DFT results

At the r²SCAN+rVV10 level, monoclinic CsCeVS₄ [P2₁/m, monoclinic] shows a dNN(V–S) of 2.17 angstrom, a dNN(Ce–S) of 2.87 angstrom and a dNN(Cs–S) of 3.46 angstrom.

According to r²SCAN+U shifted to the HSE06 gap, monoclinic LiFeF₄ [C2/c, monoclinic] has a photon energy at which the direct absorption coefficient reaches 1 μm⁻¹ of 5.34 eV, a theoretical absorption onset relative to the band gap of 0.04 eV, a photon energy at which the direct absorption coefficient reaches 10 μm⁻¹ of 5.43 eV, a direct contribution to the absorption coefficient at 589 nm of 0.00 per μm and a maximum theoretical PV efficiency for a 0.5-micrometer-thick absorber (direct absorption only) of 0.0 %.

At the r²SCAN shifted to the HSE06 gap level, trigonal Rb₂ScInO₄ [P3̄m1, trigonal] shows an ordinary refractive index at 589 nm of 1.96 and a refractive index for 589 nm light polarised parallel to the c-axis of 1.89.

According to r²SCAN+U+rVV10, monoclinic FrFe₂Cl₈ [C2/m, monoclinic] has a 3d orbital population per Fe atom (occupied states) of 5.8, a mean energy of the filled iron 3d states measured from the Fermi level of -5.19 eV, a 3p orbital population per Cl atom (occupied states) of 5.5 and a mean energy of the filled chlorine 3p states measured from the Fermi level of -1.45 eV.